First-principles data

Compound; Case; Theory; Remark; Result
low-density amorphous InGaZnO4 (5.24 g/cm³); "Zn atom (bonded to 4 O; 3.54 Å from the defect) at interstitial H (charge +1; as a hydroxyl; nearest metals Ga at 2.3 Å, Zn at 2.6 Å, Zn at 2.8 Å, Ga at 3.3 Å and In at 3.5 Å)"; LAK on r2SCAN geometries; "such values missed their lab check; a learned potential made the glass"; quadrupole coupling C_Q of ⁶⁷Zn -17.4 MHz
amorphous oxide with a metal composition of In:Ga:Zn = 4:2:3; "Zn atom (bonded to 4 O; 3.40 Å from the defect) at an O vacancy (charge 0; the missing O was bonded to 1 In, 1 Ga and 1 Zn; nearest metals Ga at 1.5 Å, In at 1.7 Å, Zn at 2.3 Å, In at 3.2 Å and Zn at 3.4 Å)"; r2SCAN meta-GGA; "such values missed their lab check; a learned potential made the glass"; "quadrupole coupling C_Q of ⁶⁷Zn -21.8 MHz; field-gradient asymmetry η 0.85"